formula & symmetry & system & method & result \\
\hline
SeO3 & R-3c & temperature: 300 & Boltzmann equation in PET-MAD, on a structure that the potential relaxed and DFT didn't & fractional contribution of the wave-like channel to κ_ph at T = 300 K from the BTE using a machine-learning potential (MLP) 1 %; four-phonon scattering fraction for heat-carrying phonons at 300 K (BTE, MLIP) 2 %; phonon mean-free-path at a normalised accumulated thermal conductivity of 0.5 at 300 K (Peierls–Boltzmann equation, ML interatomic potential) 62.5 nm \\
TiPN3 & C2/c & temperature: 300, grain: 20 & Boltzmann equation in PET-MAD, on a structure that the potential relaxed and DFT didn't & fractional contribution of the wave-like channel to κ_ph at T = 300 K from the BTE using a machine-learning potential (MLP) 3 %; four-phonon scattering fraction for heat-carrying phonons at 300 K (BTE, MLIP) 3 %; phonon mean-free-path at a normalised accumulated thermal conductivity of 0.5 at 300 K (Peierls–Boltzmann equation, ML interatomic potential) 91.5 nm; mean LTC in 20 nm grains at 300 K from Boltzmann transport calculations using a machine-learned force field 5.05 W/m-K \\
K2O2 & Cmce & temperature: 300 & Boltzmann equation in PET-MAD, on a structure that the potential relaxed and DFT didn't & fractional contribution of the wave-like channel to κ_ph at T = 300 K from the BTE using a machine-learning potential (MLP) 8 %; four-phonon scattering fraction for heat-carrying phonons at 300 K (BTE, MLIP) 11 %; phonon mean-free-path at a normalised accumulated thermal conductivity of 0.5 at 300 K (Peierls–Boltzmann equation, ML interatomic potential) 14.8 nm \\
scheelite-type BiLiF4 & - & temperature: 300 & Boltzmann equation in PET-MAD, on a structure that the potential relaxed and DFT didn't & fractional contribution of the wave-like channel to κ_ph at T = 300 K from the BTE using a machine-learning potential (MLP) 25 %; four-phonon scattering fraction for heat-carrying phonons at 300 K (BTE, MLIP) 11 %; phonon mean-free-path at a normalised accumulated thermal conductivity of 0.5 at 300 K (Peierls–Boltzmann equation, ML interatomic potential) 15.9 nm \\
CuSm2AsSe2 & R3m & temperature: 300 & Boltzmann equation in PET-OMat, on a structure that the potential relaxed and DFT didn't & fractional contribution of the wave-like channel to κ_ph at T = 300 K from the BTE using a machine-learning potential (MLP) 5 %; four-phonon scattering fraction for heat-carrying phonons at 300 K (BTE, MLIP) 9 %; phonon mean-free-path at a normalised accumulated thermal conductivity of 0.5 at 300 K (Peierls–Boltzmann equation, ML interatomic potential) 50.2 nm \\
β-PtO2 & Pnnm & temperature: 300 & Boltzmann equation in PET-MAD, on a structure that the potential relaxed and DFT didn't & fractional contribution of the wave-like channel to κ_ph at T = 300 K from the BTE using a machine-learning potential (MLP) 0.0 %; four-phonon scattering fraction for heat-carrying phonons at 300 K (BTE, MLIP) 4 %; phonon mean-free-path at a normalised accumulated thermal conductivity of 0.5 at 300 K (Peierls–Boltzmann equation, ML interatomic potential) 73.5 nm \\
BaLiP & P63/mmc & temperature: 300 & Boltzmann equation in PET-MAD, on a structure that the potential relaxed and DFT didn't & fractional contribution of the wave-like channel to κ_ph at T = 300 K from the BTE using a machine-learning potential (MLP) 2 %; four-phonon scattering fraction for heat-carrying phonons at 300 K (BTE, MLIP) 8 %; phonon mean-free-path at a normalised accumulated thermal conductivity of 0.5 at 300 K (Peierls–Boltzmann equation, ML interatomic potential) 49.9 nm \\
WLaN3 & R3c & temperature: 300 & Boltzmann equation in PET-MAD, on a structure that the potential relaxed and DFT didn't & fractional contribution of the wave-like channel to κ_ph at T = 300 K from the BTE using a machine-learning potential (MLP) 5 %; four-phonon scattering fraction for heat-carrying phonons at 300 K (BTE, MLIP) 5 %; phonon mean-free-path at a normalised accumulated thermal conductivity of 0.5 at 300 K (Peierls–Boltzmann equation, ML interatomic potential) 36.5 nm \\
Pt2SeS & P-4m2 & temperature: 300 & Boltzmann equation in PET-MAD, on a structure that the potential relaxed and DFT didn't & fractional contribution of the wave-like channel to κ_ph at T = 300 K from the BTE using a machine-learning potential (MLP) 0.0 %; four-phonon scattering fraction for heat-carrying phonons at 300 K (BTE, MLIP) 7 %; phonon mean-free-path at a normalised accumulated thermal conductivity of 0.5 at 300 K (Peierls–Boltzmann equation, ML interatomic potential) 214.2 nm \\
GaCsS3 & P-1 & temperature: 300 & Boltzmann equation in PET-MAD, on a structure that the potential relaxed and DFT didn't & fractional contribution of the wave-like channel to κ_ph at T = 300 K from the BTE using a machine-learning potential (MLP) 21 %; four-phonon scattering fraction for heat-carrying phonons at 300 K (BTE, MLIP) 18 %; phonon mean-free-path at a normalised accumulated thermal conductivity of 0.5 at 300 K (Peierls–Boltzmann equation, ML interatomic potential) 4.1 nm \\
BePbGeO4 & Pnma & temperature: 300 & Boltzmann equation in PET-MAD, on a structure that the potential relaxed and DFT didn't & fractional contribution of the wave-like channel to κ_ph at T = 300 K from the BTE using a machine-learning potential (MLP) 9 %; four-phonon scattering fraction for heat-carrying phonons at 300 K (BTE, MLIP) 5 %; phonon mean-free-path at a normalised accumulated thermal conductivity of 0.5 at 300 K (Peierls–Boltzmann equation, ML interatomic potential) 15.0 nm \\
LaHoO2Te & P4/nmm & temperature: 300 & Boltzmann equation in PET-OMat, on a structure that the potential relaxed and DFT didn't & fractional contribution of the wave-like channel to κ_ph at T = 300 K from the BTE using a machine-learning potential (MLP) 2 %; four-phonon scattering fraction for heat-carrying phonons at 300 K (BTE, MLIP) 7 %; phonon mean-free-path at a normalised accumulated thermal conductivity of 0.5 at 300 K (Peierls–Boltzmann equation, ML interatomic potential) 19.1 nm \\